Calculated properties

formula; space group; case; theory; remark; result
Ti3VC2Ge2; P3m1; -; GGA-PBEsol; -; volume 13 Å³ per atom
Zn2AlNO2; Cmc21; -; PBEsol+D3(BJ); -; mean electron mass 0.25 electron masses
ZrAuAg4; P6/mmm; -; r²SCAN; -; density of states within about 0.2 eV of the Fermi level 0.554 states/eV per atom
Rb3KN4F2; Cm; -; HSE; -; energy of formation -1.0 eV per atom
Mg2Pb3S3Se2; R-3m; -; GGA-PBEsol; doubtful; static permittivity 50
TaVIr2O8; Immm; -0.5% biaxial strain parallel to (001); GGA-PBEsol; without LO-TO splitting; top optical phonon 815 cm⁻¹
ZrTaAl4; F-43m; -; r²SCAN; -; density of states within about 0.2 eV of the Fermi level 0.415 states/eV per atom
Ti2FeIr2NiAl2; P-4m2; -; GGA-PBEsol; -; bulk modulus 222 GPa
MgLaPd2Ge2; P-3m1; -; GGA-PBEsol; -; "elastic constant C33 141.2 GPa; elastic constant C44 44.45 GPa; Drude plasma energy (mean over directions) 4.810 eV; Drude plasma energy (in the basal plane) 5.119 eV; Drude plasma energy (along c) 4.125 eV; resistivity times mean free path, ρλ (mean over directions) 12.30 10⁻¹⁶ Ω m²"
CdSnSe2; C2/m; -; rev-vdW-DF2; -; density of states within about 0.4 eV of the Fermi level 0.184 states/eV per atom
Mg2YAg3; P4/mmm; -; GGA-PBEsol; doubtful; resistivity at 300 K 12 μΩ cm
ZrTaSi; I4/mmm; -; r²SCAN; -; density of states within about 0.4 eV of the Fermi level 0.471 states/eV per atom